the Boltzmann equation for a metal (r²SCAN, scaled by Ziman's formula, with PBEsol's spin-orbit correction) predicts that TaMo3 (space group Fm-3m) (spin-orbit: if heavy) has a phonon-limited resistivity at 77 K from the Ziman formula (r2SCAN, including any spin-orbit correction) of 0.69 micro-ohm cm.

the Boltzmann equation for a metal (r²SCAN, scaled by Ziman's formula, with PBEsol's spin-orbit correction) gives TaWCN (space group Pmm2) (spin-orbit: if heavy) a phonon-limited resistivity at 77 K from the Ziman formula (r2SCAN, including any spin-orbit correction) of 2.02 micro-ohm cm.

the Boltzmann equation for a metal (r²SCAN, scaled by Ziman's formula, with PBEsol's spin-orbit correction) gives PtAg2H2 (space group Cmcm) (spin-orbit: if heavy) a phonon-limited resistivity at 77 K from the Ziman formula (r2SCAN, including any spin-orbit correction) of 1.17 micro-ohm cm.

the Boltzmann equation for a metal (r²SCAN, scaled by Ziman's formula, with PBEsol's spin-orbit correction) gives Mg2HfN2 (space group P-3m1) (spin-orbit: if heavy) a phonon-limited resistivity at 77 K from the Ziman formula (r2SCAN, including any spin-orbit correction) of 0.72 micro-ohm cm.

the Boltzmann equation for a metal (r²SCAN, scaled by Ziman's formula, with PBEsol's spin-orbit correction) predicts that Rh3AlBi2 (space group P-62m) (spin-orbit: if heavy) has a phonon-limited resistivity at 77 K from the Ziman formula (r2SCAN, including any spin-orbit correction) of 5.43 micro-ohm cm.

the Boltzmann equation for a metal (r²SCAN, scaled by Ziman's formula, with PBEsol's spin-orbit correction) predicts that Ta4C3 (space group C2/m) (spin-orbit: if heavy) has a phonon-limited resistivity at 77 K from the Ziman formula (r2SCAN, including any spin-orbit correction) of 3.99 micro-ohm cm.

the Boltzmann equation for a metal (r²SCAN, scaled by Ziman's formula, with PBEsol's spin-orbit correction) predicts that ZrTaN (space group P4/nmm) has a phonon-limited resistivity at 77 K from the Ziman formula (r2SCAN, including any spin-orbit correction) of 2.55 micro-ohm cm.

the Boltzmann equation for a metal (r²SCAN, scaled by Ziman's formula, with PBEsol's spin-orbit correction) predicts that NiPd2Sn4 (space group R-3m) has a phonon-limited resistivity at 77 K from the Ziman formula (r2SCAN, including any spin-orbit correction) of 1.97 micro-ohm cm.

the Boltzmann equation for a metal (r²SCAN, scaled by Ziman's formula, with PBEsol's spin-orbit correction) gives CsHf3Bi4Te (space group P6/mmm) (spin-orbit: if heavy) a phonon-limited resistivity at 77 K from the Ziman formula (r2SCAN, including any spin-orbit correction) of 16.81 micro-ohm cm.

the Boltzmann equation for a metal (r²SCAN, scaled by Ziman's formula, with PBEsol's spin-orbit correction) predicts that Cu3BeTe4 (space group I-42m) (spin-orbit: if heavy) has a phonon-limited resistivity at 77 K from the Ziman formula (r2SCAN, including any spin-orbit correction) of 7.38 micro-ohm cm.

the Boltzmann equation for a metal (r²SCAN, scaled by Ziman's formula, with PBEsol's spin-orbit correction) gives Sc3BiAs2 (space group P-3m1) (spin-orbit: if heavy) a phonon-limited resistivity at 77 K from the Ziman formula (r2SCAN, including any spin-orbit correction) of 5.37 micro-ohm cm.

the Boltzmann equation for a metal (r²SCAN, scaled by Ziman's formula, with PBEsol's spin-orbit correction) gives tantalum phosphide (TaP) (space group P-6m2) (spin-orbit: if heavy) a phonon-limited resistivity at 77 K from the Ziman formula (r2SCAN, including any spin-orbit correction) of 3.15 micro-ohm cm.

the Boltzmann equation for a metal (r²SCAN, scaled by Ziman's formula, with PBEsol's spin-orbit correction) predicts that Ta3B4 (space group Immm) (spin-orbit: if heavy) has a phonon-limited resistivity at 77 K from the Ziman formula (r2SCAN, including any spin-orbit correction) of 1.19 micro-ohm cm.

the Boltzmann equation for a metal (r²SCAN, scaled by Ziman's formula, with PBEsol's spin-orbit correction) gives Hf2SnN MAX phase (spin-orbit: if heavy) a phonon-limited resistivity at 77 K from the Ziman formula (r2SCAN, including any spin-orbit correction) of 2.84 micro-ohm cm.

the Boltzmann equation for a metal (r²SCAN, scaled by Ziman's formula, with PBEsol's spin-orbit correction) predicts that RhIr3O8 (space group Cmmm) (spin-orbit: if heavy) has a phonon-limited resistivity at 77 K from the Ziman formula (r2SCAN, including any spin-orbit correction) of 1.17 micro-ohm cm.

the Boltzmann equation for a metal (r²SCAN, scaled by Ziman's formula, with PBEsol's spin-orbit correction) gives ordered ScSb0.5As0.5 (space group R-3m) (spin-orbit: if heavy) a phonon-limited resistivity at 77 K from the Ziman formula (r2SCAN, including any spin-orbit correction) of 2.25 micro-ohm cm.

the Boltzmann equation for a metal (r²SCAN, scaled by Ziman's formula, with PBEsol's spin-orbit correction) predicts that Hf2BAs (space group P6_3/mmc) (spin-orbit: if heavy) has a phonon-limited resistivity at 77 K from the Ziman formula (r2SCAN, including any spin-orbit correction) of 2.56 micro-ohm cm.

the Boltzmann equation for a metal (r²SCAN, scaled by Ziman's formula, with PBEsol's spin-orbit correction) gives Hf2BeB3 (space group P-6m2) (spin-orbit: if heavy) a phonon-limited resistivity at 77 K from the Ziman formula (r2SCAN, including any spin-orbit correction) of 0.71 micro-ohm cm.

the Boltzmann equation for a metal (r²SCAN, scaled by Ziman's formula, with PBEsol's spin-orbit correction) predicts that Sc3Hf2TaB12 (space group P6/mmm) (spin-orbit: if heavy) has a phonon-limited resistivity at 77 K from the Ziman formula (r2SCAN, including any spin-orbit correction) of 0.48 micro-ohm cm.

the Boltzmann equation for a metal (r²SCAN, scaled by Ziman's formula, with PBEsol's spin-orbit correction) gives Hf5CuSb3 (space group P63/mcm) (spin-orbit: if heavy) a phonon-limited resistivity at 77 K from the Ziman formula (r2SCAN, including any spin-orbit correction) of 10.30 micro-ohm cm.

the Boltzmann equation for a metal (r²SCAN, scaled by Ziman's formula, with PBEsol's spin-orbit correction) gives NaPtIr2O6 (space group Cmmm) (spin-orbit: if heavy) a phonon-limited resistivity at 77 K from the Ziman formula (r2SCAN, including any spin-orbit correction) of 3.89 micro-ohm cm.

the Boltzmann equation for a metal (r²SCAN, scaled by Ziman's formula, with PBEsol's spin-orbit correction) predicts that PtTe2 (space group P-3m1) (spin-orbit: if heavy) has a phonon-limited resistivity at 77 K from the Ziman formula (r2SCAN, including any spin-orbit correction) of 7.35 micro-ohm cm.

the Boltzmann equation for a metal (r²SCAN, scaled by Ziman's formula, with PBEsol's spin-orbit correction) predicts that Lu3GaN (space group Pm-3m) (spin-orbit: if heavy) has a phonon-limited resistivity at 77 K from the Ziman formula (r2SCAN, including any spin-orbit correction) of 4.51 micro-ohm cm.

the Boltzmann equation for a metal (r²SCAN, scaled by Ziman's formula, with PBEsol's spin-orbit correction) gives LuYAl6 (space group P4/mmm) (spin-orbit: if heavy) a phonon-limited resistivity at 77 K from the Ziman formula (r2SCAN, including any spin-orbit correction) of 0.86 micro-ohm cm.

the Boltzmann equation for a metal (r²SCAN, scaled by Ziman's formula, with PBEsol's spin-orbit correction) gives Hf2N (space group P-3m1) (spin-orbit: if heavy) a phonon-limited resistivity at 77 K from the Ziman formula (r2SCAN, including any spin-orbit correction) of 6.16 micro-ohm cm.

the Boltzmann equation for a metal (r²SCAN, scaled by Ziman's formula, with PBEsol's spin-orbit correction) predicts that AcMg2Ag4 (space group I4/mmm) (spin-orbit: if heavy) has a phonon-limited resistivity at 77 K from the Ziman formula (r2SCAN, including any spin-orbit correction) of 3.86 micro-ohm cm.

the Boltzmann equation for a metal (r²SCAN, scaled by Ziman's formula, with PBEsol's spin-orbit correction) predicts that CsCl-type IrAl (spin-orbit: if heavy) has a phonon-limited resistivity at 77 K from the Ziman formula (r2SCAN, including any spin-orbit correction) of 0.68 micro-ohm cm.

the Boltzmann equation for a metal (r²SCAN, scaled by Ziman's formula, with PBEsol's spin-orbit correction) gives ScPt2Al (space group P6_3/mmc) (spin-orbit: if heavy) a phonon-limited resistivity at 77 K from the Ziman formula (r2SCAN, including any spin-orbit correction) of 4.20 micro-ohm cm.

the Boltzmann equation for a metal (r²SCAN, scaled by Ziman's formula, with PBEsol's spin-orbit correction) gives Pt2AgCd (space group I4/mmm) (spin-orbit: if heavy) a phonon-limited resistivity at 77 K from the Ziman formula (r2SCAN, including any spin-orbit correction) of 1.20 micro-ohm cm.

the Boltzmann equation for a metal (r²SCAN, scaled by Ziman's formula, with PBEsol's spin-orbit correction) predicts that Sc3HgO (space group Pm-3m) (spin-orbit: if heavy) has a phonon-limited resistivity at 77 K from the Ziman formula (r2SCAN, including any spin-orbit correction) of 2.35 micro-ohm cm.

the Boltzmann equation for a metal (r²SCAN, scaled by Ziman's formula, with PBEsol's spin-orbit correction) gives PdAgAu (space group Cmmm) (spin-orbit: if heavy) a phonon-limited resistivity at 77 K from the Ziman formula (r2SCAN, including any spin-orbit correction) of 0.64 micro-ohm cm.

the Boltzmann equation for a metal (r²SCAN, scaled by Ziman's formula, with PBEsol's spin-orbit correction) gives Hf4ZrAl3C7 (space group P3m1) (spin-orbit: if heavy) a phonon-limited resistivity at 77 K from the Ziman formula (r2SCAN, including any spin-orbit correction) of 2.37 micro-ohm cm.